First-principles data

Task: estimate the binary-encounter-Bethe (BEB) theory on Hartree-Fock orbitals with an ωB97M-V threshold result for gaseous HfCpBr3 (name: tribromo(cyclopentadienyl)hafnium) (remark: not checked against measurements; Hartree-Fock's electronic state may differ from DFT's).
Answer: maximum total electron ionization cross section σ_max 25.2 Å² and electron energy at the ionization cross section maximum 68 eV

Task: estimate the binary-encounter-Bethe (BEB) theory on Hartree-Fock orbitals with an ωB97M-V threshold result for gaseous MoCp2Cl (name: chlorobis(cyclopentadienyl)molybdenum) (remark: not checked against measurements; its ionization threshold is unsure; Hartree-Fock's electronic state may differ from DFT's).
Answer: maximum total electron ionization cross section σ_max 29.8 Å² and electron energy at the ionization cross section maximum 72 eV

Task: estimate the binary-encounter-Bethe (BEB) theory on Hartree-Fock orbitals with an ωB97M-V threshold result for gaseous ZnMe(NHMe) (name: methyl(methylamido)zinc) (remark: not checked against measurements).
Answer: maximum total electron ionization cross section σ_max 11.3 Å² and electron energy at the ionization cross section maximum 78 eV

Task: estimate the binary-encounter-Bethe (BEB) theory on Hartree-Fock orbitals with an ωB97M-V threshold result for gaseous Ir(CO)2(NO) (name: dicarbonyl(nitrosyl)iridium) (remark: not checked against measurements; Hartree-Fock's electronic state may differ from DFT's).
Answer: maximum total electron ionization cross section σ_max 13.2 Å² and electron energy at the ionization cross section maximum 90 eV